Simulation summary

We ran EAM (force field) on Ti2PtAl3 in P63/mmc (+2% biaxial strain in the (0001) plane) and found that its strain energy is 3.752 meV/atom and its mean biaxial stress (tension positive) is 1.805 GPa.

We ran DFT (PBEsol) on Zr3NbCN3 in P4/mmm (remark: without LO-TO splitting) and found that its highest Γ-point phonon frequency is 586 1/cm.